WN(10-10)/TaN(10-10) (P-6m2), coincidence cell 2
functional: r2SCAN+rVV10
work of interfacial separation: 3.56 J/m2
d_min (film–substrate): 2.14 Å
work function of WN minus that of TaN: -0.455 eV

Im-3m Fe(100) on Fm-3m NaCl(100)
functional: r2SCAN+rVV10 with HSE06 band edges
remark: this method failed a lab check: a barrier's change between two metals on one substrate
φBn: 2.24 eV
φBp: 4.45 eV

CuInS2(110)/K2Se(110)
functional: r2SCAN+rVV10
work of interfacial separation: 0.818 J/m2
d_min (film–substrate): 2.63 Å
interface dipole barrier: 2.36 eV

tetragonal ZrO2(100)/Lu2O3(110)
functional: r2SCAN+rVV10 with HSE06 band edges
valence band lineup (ZrO2 measured from Lu2O3): -0.174 eV
conduction band lineup (ZrO2 measured from Lu2O3): -0.198 eV

In(110)/LiZnN(110)
functional: r2SCAN+rVV10
remark: this method failed a lab check: work of separation
work of interfacial separation: 1.00 J/m2

AlSb(110)/BaHBr(001)
functional: r2SCAN+rVV10 with HSE06 band edges
valence band lineup (AlSb measured from BaHBr): 1.13 eV
conduction band lineup (AlSb measured from BaHBr): -1.40 eV

AlF3(11-20)/SiO2(100) (P4_12_12), coincidence cell 3
functional: r2SCAN+rVV10 with HSE06 band edges
valence band lineup (AlF3 measured from SiO2): -4.01 eV
conduction band lineup (AlF3 measured from SiO2): -0.819 eV

ZrTa2B6 (space group P6/mmm), partner: Cu(111)
functional: r2SCAN+rVV10
interfacial adhesion work W_adh with Cu(111) at the r²SCAN+rVV10 level: 3.21 J/m2
wetting ratio Wad/2γ with Cu(111) (r²SCAN+rVV10): 0.86
γ_int with Cu(111) (r²SCAN+rVV10): 1.00 J/m2

Fm-3m Pt(110) on Pm-3m NbIr3(110), fit 3
functional: r2SCAN+rVV10
work of interfacial separation: 6.59 J/m2
d_min (film–substrate): 2.73 Å
work function of Pt minus that of NbIr3: 1.54 eV

interface of GaP0.375Sb0.625 with In0.125Al0.875P, coherently strained to (001)-oriented GaAs
functional: HSE06 with spin–orbit coupling
conduction band lineup (In0.125Al0.875P measured from GaP0.375Sb0.625): -0.474 eV
valence band lineup (GaP0.375Sb0.625 measured from In0.125Al0.875P): 1.50 eV
calculated energy gap of GaP0.375Sb0.625: 0.919 eV
calculated energy gap of In0.125Al0.875P: 1.95 eV

P6/mmm HfB2(0001) on P-3m1 MgCl2(0001)
functional: r2SCAN+rVV10
d_min (film–substrate): 3.31 Å
interface dipole barrier: 0.304 eV

film of Nb on Si(110)
functional: r2SCAN with HSE06 band edges
φBn: 0.323 eV
φBp: 0.796 eV
measured: Nb on Si: Schottky barrier for electrons = 0.59 eV (n-type; contact is a silicide of the listed metal), Schottky barrier for holes = 0.41 eV (p-type Si)

amorphous Al0.5La0.5O0.91N0.39/4H-SiC
functional: r²SCAN
remark: a learned potential made the glass
insulator density: 4.84 g cm⁻³
ε_inf (insulator): 4.09

Zn in Cu
functional: r²SCAN
concentration coefficient of the stacking fault energy (SFE): -2.18 mJ/m² per at.%
stacking fault energy of the pure metal: 51.1 mJ/m²
change in crystal volume due to one solute atom: 1.91 Å3

R-3c AlF3(0001) on P63/mmc WSe2(0001), fit 2
functional: r2SCAN+rVV10 with HSE06 band edges
valence band lineup (AlF3 measured from WSe2): -8.35 eV
conduction band lineup (AlF3 measured from WSe2): 0.983 eV

hexagonal MoS2(0001)/ZnGeO3(0001)
functional: r2SCAN+rVV10
work of interfacial separation: 0.478 J/m2
d_min (film–substrate): 2.69 Å
interface dipole barrier: -0.489 eV

YGe3(001) contact on BAs(111)B
functional: r2SCAN+rVV10 with HSE06 band edges
remark: this method failed a lab check: a barrier's change between two metals on one substrate
φBn: 1.57 eV
φBp: 0.183 eV

interface of Ge with GaAs0.6875Sb0.3125, coherently strained to (110)-oriented In0.3125Al0.25Ga0.4375As
functional: HSE06 with spin–orbit coupling
valence band lineup (Ge measured from GaAs0.6875Sb0.3125): 0.344 eV
calculated energy gap of Ge: 0.201 eV
calculated energy gap of GaAs0.6875Sb0.3125: 0.816 eV

amorphous Al2O3/HfPt interface
functional: r²SCAN
remark: a learned potential made the glass; this method failed a lab check: effective work function on HfO₂
WF_eff: 3.95 eV

anatase titania (space group I4_1/amd)
functional: r²SCAN
net magnetic moment μ: 0.00 μB per atom

CaCN2(01-12)/ZnPdF6(01-12)
functional: r2SCAN+rVV10 with HSE06 band edges
valence band lineup (CaCN2 measured from ZnPdF6): 2.62 eV
conduction band lineup (CaCN2 measured from ZnPdF6): 3.58 eV

PdAs2(100)/ZrN(100)
functional: r2SCAN+rVV10
work of interfacial separation: 1.83 J/m2
d_min (film–substrate): 2.63 Å
work function of PdAs2 minus that of ZrN: 3.05 eV

1L-GeS contacted by VS2
functional: r2SCAN+rVV10
ideal work of separation (unrelaxed): 0.367 J/m2
monolayer–substrate separation: 2.99 Å
contact work function: 5.66 eV
vacuum level shift on adding the 2D layer: -0.379 eV

Fm-3m Ni(100) on Pm-3m SrTiO3(100)
functional: r2SCAN+rVV10 with HSE06 band edges
remark: this method failed a lab check: a barrier's change between two metals on one substrate
φBn: 0.333 eV
φBp: 3.00 eV

1L-PbI2 contacted by Au(111)
functional: r2SCAN+rVV10 with HSE06 band edges
remark: this method failed a lab check: a barrier's change between two contacts, against spectra
φBp: 2.32 eV

monoclinic HfO2(11-1)/BaS3(100)
functional: r2SCAN+rVV10
work of interfacial separation: 0.720 J/m2
d_min (film–substrate): 2.62 Å
interface dipole barrier: -0.243 eV

ZrTe(10-10) contact on NaBr(100)
functional: r2SCAN+rVV10 with HSE06 band edges
remark: this method failed a lab check: a barrier's change between two metals on one substrate
φBn: 2.97 eV
φBp: 2.37 eV

NbPd3(112)/SnO2(101)
functional: r2SCAN+rVV10
remark: this method failed a lab check: work of separation
work of interfacial separation: 2.80 J/m2

I41/amd Sn(110) on Fm-3m SrS(100), fit 2
functional: r2SCAN+rVV10 with HSE06 band edges
remark: this method failed a lab check: a barrier's change between two metals on one substrate
φBn: 1.64 eV
φBp: 1.77 eV

ZrN(100)/Pd2Si(0001)
functional: r2SCAN+rVV10
work of interfacial separation: 2.22 J/m2
d_min (film–substrate): 1.95 Å
work function of ZrN minus that of Pd2Si: -2.43 eV

Ru(10-10)/AlGaN2(010) [wurtzite (10-10)], coincidence cell 2
functional: r2SCAN+rVV10
remark: this method failed a lab check: work of separation
work of interfacial separation: 2.87 J/m2

MgO2H2(0001)/SiC2N4(111)
functional: r2SCAN+rVV10
work of interfacial separation: 0.585 J/m2
d_min (film–substrate): 1.66 Å
interface dipole barrier: -2.86 eV